Calculated properties

| formula | symmetry | theory | calculated change of the functional's gap to the ZrBeSi-type form [eV] | change of volume to the ZrBeSi-type form [%] |
|---|---|---|---|---|
| half-Heusler YPdSb | F-43m | the relaxation of a second structure type (r2SCAN) | -0.29 | -3.5 |